Computed values

Within r2SCAN, NaMgBi (P-62m) is found to have a formation energy of -0.46 eV/atom.

Re₄CN (P6̄m2) was studied in PBEsol, where its shear modulus equals 241 GPa and its Young's modulus equals 608 GPa.

GdAg₈Hg₁₅CdGa₇S₃₂ (P1) was studied in r2SCAN (remark: the magnetic order is undecided), where its magnetic moment equals 0.11 μB/atom.

NiTc₂O₈ (P3̄) (element: Li) was studied in r²SCANh, where its mean binding energy of Li in the voids equals 2.65 eV, its mean voltage on filling with Li equals 2.65 V, its swelling on filling with Li equals -11.2 %, its Li atoms taken up per formula unit equals 1 and its theoretical band gap once filled with Li equals 0.00 eV.

The (110) surface of NaGeSiN3 (Cc) was studied in band alignment in G0W0 (on r²SCAN's bands), where its ionisation energy by G0W0 at the most stable face equals 6.04 eV and its electron affinity by G0W0 at the most stable face equals 0.52 eV.

Mn₇W(PO₄)₁₂ (P1) was studied in r2SCAN, where its density equals 3.63 g/cm³, its energy above competing phases equals 51 meV/atom, its cohesive energy equals 5.19 eV/atom and its states at Fermi level equals 0.31 per eV per atom.

NaCuSe (P6₃/mmc) was studied in DD-r²SCANH with spin-orbit coupling, where its excess of the least direct gap over the band gap by DD-r2SCANH equals 0.00 eV.

Y₂Th₄SnSe₁₂ (P1̄) was studied in r²SCAN+rVV10, where its bulk modulus equals 74 GPa.

A (0001) slab of Ni₂Ge (dinickel germanide) (P6₃/mmc) was studied in r2SCAN (remark: on (0001), next to Ni), where its barrier to splitting adsorbed H2S in r2SCAN equals 0.44 eV, its energy of H2S's fragments side by side in r2SCAN equals -1.50 eV and its transition-state energy for splitting H2S in r2SCAN equals -0.64 eV.

the (210) ZnBeAlPN₄ surface (Pna2₁) was studied in r2SCAN, where its ionization potential equals 5.19 eV.

Within r2SCAN, the (311) surface of Mg2RhB6 (Pbam) is found to have a work function of 4.31 eV.

the (100) MgZn₂Be₂Te₅ surface (I4̄m2) was studied in r2SCAN, where its surface energy equals 0.34 J/m2.

Within r2SCAN, KGe₂SiP₃ (Pmc2₁) is found to have a magnetic moment of 0.00 μB/atom.

TlYCl₆ (P2₁/c) was studied in r²SCAN+rVV10, where its magnetic moment equals 0.00 μB/atom.

Within r²SCAN+D4, the (001) Nb₂TeBr₃ surface (P1̄) is found to have a work function of 4.12 eV.

Cr2Ti2O7 (P21/c) was studied in r²SCAN+U, where its magnetic moment equals 0.00 μB/atom.

Within r2SCAN, Ba5Pt2In (I4/mcm) is found to have a magnetic moment of 0.03 μB/atom.

Within r2SCAN, CuCoS₂ (I4̄2d) is found to have a density of 4.51 g/cm³, an energy above competing phases of 47 meV/atom, a cohesive energy of 4.04 eV/atom and a states at Fermi level of 0.82 per eV per atom.

Bi₄Sc₃InO₁₆ (P2) was studied in r2SCAN, where its density equals 7.29 g/cm³, its energy above competing phases equals 28 meV/atom and its cohesive energy equals 4.80 eV/atom.

Rb2SiBr4 (P21/m) was studied in r2SCAN, where its magnetic moment equals 0.00 μB/atom.

BaPd₆O₈ (Fm3̄m) was studied in r2SCAN, where its volume equals 15.5 Å³/atom.

Within PBEsol, Ni₄Ga₃Al (Im3̄m) is found to have a formation energy of -0.48 eV/atom.

RbGdIn₇Ga₃Te₁₂ (C2) was studied in r²SCAN+rVV10, where its volume equals 32.4 Å³/atom.

Ca₂Ta₂C₃ (C2/m) was studied in r2SCAN (remark: the magnetic order is undecided), where its largest atomic moment equals 0.03 μB, its magnetisation equals 0.04 T and its size of the spin polarisation at Fermi level equals 1 %.